Computed values

According to r2SCAN, a S dopant on an O site complexed with a vacancy on the Zn sublattice in ZnO (charge -2, Cs symmetry, local vibrational mode: the 2nd highest of 4 found about its light atoms, in a phonon gap) has a fractional contribution of the defect's sulfur atom to the kinetic energy of the mode of 0.58, a fraction of the mode's kinetic energy on a Zn atom 2.23 Å from the defect's S atom of 0.12, a fraction of the mode's kinetic energy on a Zn atom 2.24 Å from the defect's S atom of 0.10, a fraction of the mode's kinetic energy on a Zn atom 2.26 Å from the defect's S atom of 0.02 and an angle of the mode eigenvector to the crystallographic c axis at the defect's sulfur atom of 51 degrees.

At the r2SCAN level, a vacancy on the Zr sublattice complexed with H in an interstitial position in ZrSiO4 [No. 141] (charge -1, C1 symmetry, local vibrational mode: the 3rd highest of 3, in a phonon gap) (remark: may lie within the host's longitudinal optical band) shows a squared amplitude of the normalized mass-weighted eigenvector on one O atom at a distance of 1.49 Å from the defect O of 0.38, a fraction of the mode's kinetic energy on a nearby Si atom of 0.28 and a fractional contribution of the defect's oxygen atom to the kinetic energy of the mode of 0.18.

At the r2SCAN level, a vacancy of P next to interstitial H in zinc-blende GaP [F-43m] (charge 0, C2v symmetry, local vibrational mode: the 3rd highest of 3, a bend or wag of H across its bonds to Ga and Ga) (remark: the cell may be too small; may depend on the cell's size and k-points) shows a fractional contribution of the defect's hydrogen atom to the kinetic energy of the mode of 0.98 and an angular deviation from ⟨110⟩ of the motion of the hydrogen atom in the defect of 1 degrees.

At the r2SCAN level, a Si-on-C antisite complexed with a Ti dopant on a Si site in 4H-SiC [No. 186] (4H polytype, charge +3, Cs symmetry, local vibrational mode: the highest of 6, in a phonon gap) (remark: the ground state's spin is unsure) shows a fraction of the mode's kinetic energy on a C atom 1.93 Å from the defect's Si atom of 0.40, a fractional contribution of the defect's silicon atom to the kinetic energy of the mode of 0.12, a fraction of the mode's kinetic energy on a nearby C atom of 0.07 and a fraction of the mode's kinetic energy on a C atom 1.88 Å from the defect's Si atom of 0.04.

At the r2SCAN level, an In substitutional complexed with Li in an interstitial position in Ge (at the measured lattice, charge 0, C3v symmetry, local vibrational mode: the 2nd highest of 2, 2-fold degenerate) shows a fractional contribution of the defect's lithium atom to the kinetic energy of the mode of 0.73, a fraction of the mode's kinetic energy on a Ge atom 2.56 Å from the defect's Li atom of 0.06, a fraction of the mode's kinetic energy on a Ge atom 2.57 Å from the defect's Li atom (larger fraction of 2 such atoms) of 0.06 and a fraction of the mode's kinetic energy on a Ge atom 2.57 Å from the defect's Li atom (smaller fraction of 2 such atoms) of 0.06.

At the r2SCAN level, a Zr dopant on an In site complexed with a native O interstitial in bixbyite In2O3 [No. 206] (charge -1, C1 symmetry, local vibrational mode: the highest of 5) shows a fractional contribution of the defect's oxygen atom to the kinetic energy of the mode of 0.35, a squared amplitude of the normalized mass-weighted eigenvector on one O atom at a distance of 2.50 Å from the defect O of 0.34, a squared amplitude of the normalized mass-weighted eigenvector on one O atom at a distance of 2.58 Å from the defect O of 0.08, a squared amplitude of the normalized mass-weighted eigenvector on one O atom at a distance of 2.54 Å from the defect O of 0.08, a squared amplitude of the normalized mass-weighted eigenvector on one O atom at a distance of 2.46 Å from the defect O of 0.02 and a fraction of the mode's kinetic energy on a Zr atom 2.02 Å from the defect's O atom of 0.02.

At the r2SCAN level, a P-on-In antisite complexed with a S dopant on a P site in InP (charge +1, C3v symmetry, local vibrational mode: the 4th highest of 6 found about its light atoms, mostly of atoms other than the defect's P and S, in a phonon gap) (remark: further local modes may be missing) shows a fraction of the mode's kinetic energy on one P atom 2.27 Å from the defect P (largest among 3 such atoms) of 0.30, a 2nd largest fractional contribution to the kinetic energy of the mode among the 3 phosphorus atoms 2.27 Å from the defect's phosphorus atom of 0.30 and a mode kinetic energy fraction on the 3rd largest contributor of the 3 P neighbours 2.27 Å from the defect's P of 0.29.

At the r2SCAN level, a C dopant on an O site complexed with an Y dopant on a Zr site in ordered Hf0.5Zr0.5O2 [No. 7] (polar orthorhombic phase, Hf and Zr in alternate (001) planes, charge +1, at a 3-fold site of O, C1 symmetry, local vibrational mode: the only one) shows a fractional contribution of the defect's carbon atom to the kinetic energy of the mode of 0.74, a normalized kinetic energy distribution (KED) weight in the mode for a neighboring O atom 1.49 Å away from the defect's C of 0.12 and a normalized kinetic energy distribution (KED) weight in the mode for a neighboring O atom 1.50 Å away from the defect's C of 0.11.

At the r2SCAN level, a La dopant on a Zr site complexed with a Si dopant on a Zr site in monoclinic ZrO2 (charge -1, C1 symmetry, local vibrational mode: the 2nd highest of 3, mainly a stretch of O-Si) shows a normalized kinetic energy distribution (KED) weight in the mode for a neighboring O atom 1.65 Å away from the defect's Si of 0.46, a fractional contribution of the defect's silicon atom to the kinetic energy of the mode of 0.30, a normalized kinetic energy distribution (KED) weight in the mode for a neighboring O atom 1.67 Å away from the defect's Si of 0.13 and a normalized kinetic energy distribution (KED) weight in the mode for a neighboring O atom 1.68 Å away from the defect's Si of 0.03.

According to r2SCAN, an As substitutional complexed with a native C interstitial in cubic diamond (C) (charge -1, Cs symmetry, local vibrational mode: the 5th highest of 5 found about its light atoms, mostly of atoms other than the defect's C) (remark: the defect has a further local mode, which wasn't calculated) has an E_kin(atom)/E_kin(mode) for C at 1.38 Å from the defect's C (higher ratio of 2 such atoms) of 0.24, a modal kinetic energy fraction (one C at 1.33 Å from the defect C) of 0.16, a fractional contribution to the mode kinetic energy from the lesser contributor of 2 carbon atoms 1.38 Å from the defect's carbon of 0.11, a fraction of the mode's kinetic energy on a nearby C atom (largest contribution among 3 such atoms) of 0.09, a normalized kinetic energy distribution (KED) weight of the C atom contributing 2nd most to the mode out of 3 nearby of 0.06 and a fractional contribution of the defect's carbon atom to the kinetic energy of the mode of 0.03.

According to r2SCAN, a B dopant on a Ga site complexed with a Mn dopant on a Ga site in GaN (charge 0, C1 symmetry, local vibrational mode: the highest of 9) (remark: may lie within the host's longitudinal optical band) has a fractional contribution of the defect's boron atom to the kinetic energy of the mode of 0.45, a normalized kinetic energy distribution (KED) weight in the mode for a neighboring N atom 1.68 Å away from the defect's B of 0.10, a normalized kinetic energy distribution (KED) weight in the mode for a neighboring N atom 1.67 Å away from the defect's B of 0.09, a normalized kinetic energy distribution (KED) weight in the mode for a neighboring N atom 1.66 Å away from the defect's B of 0.09, a normalized kinetic energy distribution (KED) weight in the mode for a neighboring N atom 1.62 Å away from the defect's B of 0.05 and an angle of the mode eigenvector to the crystallographic c axis at the defect's boron atom of 73 degrees.

According to r2SCAN, Be on Al's site next to interstitial H in zinc-blende AlAs [F-43m] (charge 0, C3v symmetry, local vibrational mode: the 5th highest of 5, in a phonon gap) has a fractional contribution of the defect's beryllium atom to the kinetic energy of the mode of 0.77, a normalized kinetic energy distribution (KED) weight in the mode for a neighboring As atom 1.52 Å away from the defect's H of 0.03, a fraction of the mode's kinetic energy on a nearby Al atom of 0.03 and an angular deviation from ⟨111⟩ of the motion of the beryllium atom in the defect of 0 degrees.

According to r2SCAN, a F dopant on an O site complexed with H in an interstitial position in wurtzite BeO [No. 186] (charge -2, Cs symmetry, local vibrational mode: the 3rd highest of 3) has a fractional contribution of the defect's hydrogen atom to the kinetic energy of the mode of 0.96 and an angle of the mode eigenvector to the crystallographic c axis at the defect's hydrogen atom of 11 degrees.

According to r2SCAN, a B dopant on a Ga site complexed with a Sn dopant on a Ga site in GaAs (charge +1, Cs symmetry, local vibrational mode: the 2nd highest of 3) has a fractional contribution of the defect's boron atom to the kinetic energy of the mode of 0.94, a fraction of the mode's kinetic energy on an As atom 2.17 Å from the defect's B (larger fraction of 2 such atoms) of 0.03, a fraction of the mode's kinetic energy on an As atom 2.17 Å from the defect's B (smaller fraction of 2 such atoms) of 0.02 and an angular deviation from ⟨110⟩ of the motion of the boron atom in the defect of 1 degrees.

At the r2SCAN level, a Li dopant on a Ga site complexed with a Si dopant on a Ga site in β-Ga2O3 (charge 0, at a 4-fold site of Ga, C1 symmetry, local vibrational mode: the highest of 3, mainly a stretch of O-Si) shows a normalized kinetic energy distribution (KED) weight in the mode for a neighboring O atom 1.60 Å away from the defect's Si of 0.59 and a fractional contribution of the defect's silicon atom to the kinetic energy of the mode of 0.38.

At the r2SCAN level, a Be dopant on a Ga site complexed with a S dopant on an As site in CuAu-type In0.5Ga0.5As (In and Ga in alternate (001) planes (the real alloy is mostly random), charge 0, Cs symmetry, local vibrational mode: the highest of 3) shows a fractional contribution of the defect's beryllium atom to the kinetic energy of the mode of 0.93, a fraction of the mode's kinetic energy on an As atom 2.33 Å from the defect's Be (larger fraction of 2 such atoms) of 0.03, a fraction of the mode's kinetic energy on an As atom 2.33 Å from the defect's Be (smaller fraction of 2 such atoms) of 0.03 and an angle of the mode eigenvector to the crystallographic c axis at the defect's beryllium atom of 90 degrees.

At the r2SCAN level, Si on La's site next to interstitial H in hexagonal La2O3 [P-3m1] (charge 0, Cs symmetry, local vibrational mode: the 4th highest of 7) shows a fractional contribution of the defect's silicon atom to the kinetic energy of the mode of 0.47, a fraction of the mode's kinetic energy on an O atom 1.65 Å from the defect's Si (larger fraction of 2 such atoms) of 0.26, a fraction of the mode's kinetic energy on an O atom 1.65 Å from the defect's Si (smaller fraction of 2 such atoms) of 0.25 and an angle of the mode eigenvector to the crystallographic c axis at the defect's silicon atom of 90 degrees.

According to r2SCAN, a P dopant on a Te site complexed with H in an interstitial position in ZnTe (charge 0, C3v symmetry, local vibrational mode: the 4th highest of 7 found about its light atoms) (remark: the defect has a further local mode, which wasn't calculated) has a fractional contribution of the defect's phosphorus atom to the kinetic energy of the mode of 0.62, a mode KE fraction on one Zn at 2.35 Å from defect P (max. of 3 values) of 0.11, a 2nd highest kinetic energy distribution (KED) fraction among the 3 zinc atoms 2.35 Å from the defect's phosphorus of 0.11, a 3rd highest kinetic energy distribution (KED) fraction among the 3 zinc atoms 2.35 Å from the defect's phosphorus of 0.11 and an angular deviation from ⟨111⟩ of the motion of the phosphorus atom in the defect of 0 degrees.

At the r2SCAN level, a P dopant on a Ge site complexed with a vacancy on the O sublattice in quartz-type GeO2 (charge -1, C1 symmetry, local vibrational mode: the 2nd highest of 7, mainly a stretch of O-P) shows a normalized kinetic energy distribution (KED) weight in the mode for a neighboring O atom 1.55 Å away from the defect's P of 0.65, a fractional contribution of the defect's phosphorus atom to the kinetic energy of the mode of 0.19 and a normalized kinetic energy distribution (KED) weight in the mode for a neighboring O atom 1.48 Å away from the defect's P of 0.04.

At the r2SCAN level, a B dopant on a Ge site complexed with a vacancy on the Si sublattice in zinc-blende Si0.5Ge0.5 [No. 216] (an ordered alloy, charge 0, C3v symmetry, local vibrational mode: the 2nd highest of 3, in a phonon gap) (remark: may depend on the cell's size and k-points) shows a fractional contribution of the defect's boron atom to the kinetic energy of the mode of 0.41, a mode KE fraction on one Si at 2.03 Å from defect B (max. of 3 values) of 0.12, a 2nd highest kinetic energy distribution (KED) fraction among the 3 silicon atoms 2.03 Å from the defect's boron of 0.11, a 3rd highest kinetic energy distribution (KED) fraction among the 3 silicon atoms 2.03 Å from the defect's boron of 0.10, a fractional contribution of a nearby germanium atom to the kinetic energy of the mode (greater of 2 such contributions) of 0.07 and a mode kinetic energy fraction on the smaller contributor of 2 nearby Ge atoms of 0.06.

At the r2SCAN level, N on O's site next to Si on Al's site in rhombohedral LaAlO3 [R-3c] (charge +4, C1 symmetry, local vibrational mode: the 5th highest of 5 found about its light atoms) shows a kinetic energy distribution (KED) fraction for the 3rd most contributing of 3 O atoms located 1.60 Å from the defect Si of 0.04 and an angle of the mode eigenvector to the crystallographic c axis at the defect's nitrogen atom of 64 degrees.

According to r2SCAN, a N dopant on an O site complexed with H in an interstitial position in MgO (charge +1, Cs but nearly C3v symmetry, local vibrational mode: the 3rd highest of 3, a bend or wag of H across its bond to N) has a fractional contribution of the defect's hydrogen atom to the kinetic energy of the mode of 0.93, a fraction of the mode's kinetic energy on a Mg atom 1.92 Å from the defect's H atom (larger fraction of 2 such atoms) of 0.03, a fraction of the mode's kinetic energy on a Mg atom 1.92 Å from the defect's H atom (smaller fraction of 2 such atoms) of 0.03 and an angular deviation from ⟨110⟩ of the motion of the hydrogen atom in the defect of 0 degrees.

According to r2SCAN, a Hf dopant on an Al site complexed with a native N interstitial in AlN (charge 0, Cs symmetry, local vibrational mode: the only one) has a fractional contribution of the defect's nitrogen atom to the kinetic energy of the mode of 0.46, a squared amplitude of the normalized mass-weighted eigenvector on one N atom at a distance of 1.49 Å from the defect N of 0.45, a normalized kinetic energy distribution (KED) weight in the mode for a neighboring Al atom 1.78 Å away from the defect's N of 0.03 and an angle of the mode eigenvector to the crystallographic c axis at the defect's nitrogen atom of 75 degrees.

At the r2SCAN level, an Al dopant on a Zn site complexed with a N dopant on a Se site in ZnSe (charge 0, C3v symmetry, local vibrational mode: the 4th highest of 4, 2-fold degenerate) shows a fractional contribution of the defect's aluminum atom to the kinetic energy of the mode of 0.81, a mode KE fraction on one Se at 2.49 Å from defect Al (max. of 3 values) of 0.04, a 2nd highest kinetic energy distribution (KED) fraction among the 3 selenium atoms 2.49 Å from the defect's aluminum of 0.04 and a 3rd highest kinetic energy distribution (KED) fraction among the 3 selenium atoms 2.49 Å from the defect's aluminum of 0.04.